Calculated properties

When Al1 Ga2 Sr1 (Pnma, no. 62) is calculated with HSE06, the mean density of states in a window of roughly ±0.4 eV centred on EF is 0.222 states/eV per atom.
When LaIrAl6 (P4/mmm) is calculated with mBEEF, the mean density of states in a window of roughly ±0.4 eV centred on EF is 0.302 states/eV per atom.
When a substitutional Zr impurity at the Ta site in Ge2 Si2 Ta1 Ti3 (Pmm2, no. 25) (sublattice concentration 1/4) is calculated with r2SCAN+SOC, the mean density of states in a window of roughly ±0.4 eV centred on EF is 0.517 states/eV per atom.
When a substitutional Cu impurity at the Zn site (next to 4 Ca and 4 Sr) in ordered Sr0.5Ca1.5Zn (P4mm, no. 99) (sublattice concentration 1/8) is calculated with OFR2, the mean density of states in a window of roughly ±0.4 eV centred on EF is 0.839 states/eV per atom.